Calculated properties

According to r²SCAN+rVV10, averaged at 300 K, indium arsenate (InAsO<sub>4</sub>) (Pnma) has an average hole effective mass of 2.96 m_e.

According to r²SCAN+rVV10, averaged at 300 K, InGa<sub>3</sub>(BO<sub>3</sub>)<sub>4</sub> (P2<sub>1</sub>/c) has an average hole effective mass of 2.99 m_e.

According to r²SCAN+rVV10, without spin-orbit coupling, averaged at 300 K, over all directions, La<sub>6</sub>WO<sub>12</sub> (R-3) has an average hole effective mass of 5.46 m_e.

At the r²SCAN+rVV10, averaged at 300 K level, ScGeAsO<sub>6</sub> (P312) shows an average hole effective mass of 2.86 m_e.

According to r²SCAN+rVV10, averaged at 300 K, zinc chloride (ZnCl<sub>2</sub>) (P4<sub>2</sub>/mnm) has an average hole effective mass of 1.71 m_e.

According to r²SCAN, without spin-orbit coupling, averaged at 300 K, over all directions, SrCu<sub>2</sub>GeSe<sub>4</sub> (Ama2) has an average hole effective mass of 1.04 m_e.

At the r²SCAN, without spin-orbit coupling, averaged at 300 K, over all directions level, IrAsS (Pca2<sub>1</sub>) shows an average hole effective mass of 0.79 m_e.

At the r²SCAN+rVV10, averaged at 300 K level, GeAs<sub>2</sub>O<sub>7</sub> (R-3c) shows an average hole effective mass of 4.98 m_e.

At the r²SCAN+rVV10, averaged at 300 K level, zinc orthoborate (Zn<sub>3</sub>(BO<sub>3</sub>)<sub>2</sub>) (P-1) shows an average hole effective mass of 3.37 m_e.

According to r²SCAN, averaged at 300 K, over all directions, BiGaO<sub>3</sub> (Cmc2<sub>1</sub>) has an average hole effective mass of 2.98 m_e.

According to r²SCAN+rVV10, averaged at 300 K, Hf2TiGeO8 (I-4) has an average hole effective mass of 2.66 m_e.

According to r²SCAN+rVV10, without spin-orbit coupling, averaged at 300 K, over all directions, AgCuMgSiTe<sub>4</sub> (Pc) has an average hole effective mass of 0.75 m_e.